DFT results

At the HISS level, nitrogen vacancy (V_N) in the vicinity of the Si3N4/Si(111) interface (interface 1, depth 0.8 Å into a-Si3N4, 3 silicon neighbors) (remark: one site in one model; shallow levels aren't counted) shows a q for all E_F within the Si band gap of 1 e.
According to DFT-r2SCAN, a Ga atom (bonded to 4 O; 2.49 Å from the defect) at interstitial H (charge +1; as a hydroxyl; nearest metals Ga at 2.4 Å, Ga at 2.5 Å, Ga at 2.9 Å, Ga at 3.1 Å and Zn at 3.3 Å) in amorphous ternary oxide containing gallium and zinc in a mole ratio of 5 to 1 (remark: such values missed their lab check; a learned potential made the glass) has a NQCC C_Q for Ga-71 of -20.8 MHz and an electric-field-gradient (EFG) asymmetry η of 0.24.
According to LAK on r²SCAN geometries, an H atom (of a hydroxyl; nearest O at 0.969 and 2.52 Å; its O has Zn at 1.96 Å (which has 4 O), Zn at 2.01 Å (4 O)) at interstitial H (charge -1; as a hydroxyl; nearest metals Ga at 2.3 Å, Zn at 2.3 Å, Zn at 2.6 Å, Zn at 2.7 Å and Zn at 2.8 Å) in a-InGaZnO (In:Ga:Zn = 1:3:6) (remark: such values missed their lab check, which had only other elements; a learned potential made the glass; metals trap two of the electrons, and in HSE06 such forms are almost never as stable as charge +1) has a quadrupolar coupling C_Q(²H) of 0.282 MHz and an electric-field-gradient (EFG) asymmetry η of 0.01.
At the DFT-HSE06 level, C on Se's site beside a vacancy of Se in the same plane in free-standing monolayer 2H-MoSe2 (remark: such sites, shapes and spins missed their lab check) shows a spin magnetic moment per supercell, charge state -1 of 1 μB, a separation between the C atom and its closest neighbour, Mo, for q = -1 of 1.97 Å, a Bader charge on C (q = -1) of -0.98 e, a separation between the C atom and its closest neighbour, Mo, for q = -2 of 1.92 Å and a Bader charge on C (q = -2) of -1.03 e.
At the HSE06 on r²SCAN geometries level, a Zn atom (bonded to 4 O; 2.75 Å from the defect) at an O vacancy holding two H (charge +2; as one H on metal and a hydroxyl; the missing O was bonded to 2 In and 1 Ga; nearest metals Ga at 1.8 Å, In at 2.3 Å, In at 2.4 Å, Zn at 3.4 Å and Zn at 3.7 Å) in amorphous In-Ga-Zn oxide (In:Ga:Zn = 5:1:6) (remark: such values missed their lab check; a learned potential made the glass; the sign means little, as η is near 1) shows a ⁶⁷Zn NQCC (C_Q) of 18.5 MHz.
At the HSE06 ΔSCF on r²SCAN+rVV10 geometries level, a C atom (in C5H9O2; bonded to 3 H and C; one of 2 alike) of reacted acetylacetone (enol) (turned into C5H9O2 (with H from the slab, on Si)) on α-cristobalite SiO2(101) surface carrying 4.9 Si-H per nm² (adsorbed at an areal density of 0.61/nm²) (remark: not checked against measurements; other products may be lower) shows a C 1s BE shift relative to the free Hacac molecule (C bonded to 3 H and C), 2-atom average of -1.06 eV.
According to r²SCAN+rVV10//rev-vdW-DF2, the reaction Zr(CH3)Cp2Cl* → ZrCp2Cl* + CH3* on Al-terminated D023-ZrAl3(110) (remark: the same calculation in rev-vdW-DF2 missed its lab check; only an estimate, as no saddle converged) has an activation barrier relative to the adsorbed reactant of 0.61 eV.
At the r²SCAN with a full core hole level, an O atom (neighbours Ga at 1.84 Å (which has 4 O), Ga at 1.89 Å (3 O), Zn at 2.05 Å (4 O); 2.44 Å from the defect) at an O vacancy (charge 0; the missing O was bonded to 2 Ga and 1 Zn; nearest metals Ga at 1.4 Å, Ga at 1.7 Å, Zn at 2.1 Å, Ga at 3.5 Å and Ga at 3.8 Å) in amorphous Ga-Zn oxide (Ga:Zn = 2:1) (remark: such values missed their lab check; a learned potential made the glass) shows an O K-edge XANES onset shift (same atom, with defect minus without) of 0.14 eV and a centre-of-gravity shift of the O K-edge absorption spectrum with respect to the same atom in the defect-free cell of 0.24 eV.